First-principles data

MS2 gives BaSrZr2O6 in Imm2 (remark: doubtful: it includes the strain energy of another functional's geometry) a formation enthalpy of -3.49 eV per atom.